compound	space group	case	theory	result
Al₅InP₄Sb₂	P3m1	-	SCAN	mean density of states in a window of roughly ±0.4 eV centred on EF 0.089 states/eV per atom
Ti2GaB3	Imm2	-	AM05	mean density of states in a window of roughly ±0.4 eV centred on EF 0.184 states/eV per atom
FeCN₂	P6̄m2	-	GGA-PBEsol	mean density of states in a window of roughly ±0.4 eV centred on EF 0.484 states/eV per atom; max. atomic spin moment ms 3.213 μ_B
Pt₂SiGe₃	Pn3̄m	-	HSE	mean density of states in a window of roughly ±0.4 eV centred on EF 0.297 states/eV per atom; highest phonon frequency at q = 0 for the cell used in the calculation 285.3 cm-1; alloy formation enthalpy from the Fm3̄m parent compounds PtSi₂ and PtGe₂ 27.12 meV atom⁻¹
Zn₆ZrHfY₄	C2/m	-	r2SCAN+SOC	mean density of states in a window of roughly ±0.4 eV centred on EF 0.814 states/eV per atom
Ti8Mo2NiPt	I4/mmm	-	HSE03	mean density of states in a window of roughly ±0.4 eV centred on EF 1.082 states/eV per atom
YMnFeSi2	I-4m2	-	HSE	mean density of states in a window of roughly ±0.4 eV centred on EF 0.269 states/eV per atom; spin polarization near the Fermi level -28.01 %; max. atomic spin moment ms 3.915 μ_B
Pd₄Te₇Se	P3m1	-	GGA-PBEsol	mean density of states in a window of roughly ±0.4 eV centred on EF 0.459 states/eV per atom; Voigt–Reuss–Hill shear modulus 27.67 GPa; Hill-averaged Young's modulus 73.30 GPa; highest phonon frequency at q = 0 for the cell used in the calculation 189.3 cm-1; alloy formation enthalpy from the P3̄m1 parent compounds PdTe₂ and PdSe₂ 4.586 meV atom⁻¹; Hill-averaged Poisson ratio 0.325
C2NbMo3	P-3m1	-	r²SCAN	mean density of states in a window of roughly ±0.4 eV centred on EF 0.435 states/eV per atom; highest phonon frequency at q = 0 for the cell used in the calculation 668.4 cm-1; alloy formation enthalpy from the P3̄m1 parent compounds CMo₂ and CNb₂ -28.07 meV atom⁻¹
Mn2Rh2BiSb	P-4m2	-	GGA-PBEsol	mean density of states in a window of roughly ±0.4 eV centred on EF 0.664 states/eV per atom; spin polarization near the Fermi level 12.85 %; highest phonon frequency at q = 0 for the cell used in the calculation 217.2 cm-1; max. atomic spin moment ms 3.669 μ_B; alloy formation enthalpy from the F4̄3m parent compounds MnRhSb and MnRhBi 2.671 meV atom⁻¹
TaWMo2S8	P3m1	+0.5% biaxial strain in the (0001) plane	r2SCAN+D3(BJ)	mean density of states in a window of roughly ±0.4 eV centred on EF 0.177 states/eV per atom; energy relative to the unstrained structure 0.784 meV atom⁻¹; direction-averaged in-plane stress σip (positive for tension) 1.436 GPa
Pb₂GeSiSe₈	C2/m	-	GGA-PBEsol	mean density of states in a window of roughly ±0.4 eV centred on EF 0.305 states/eV per atom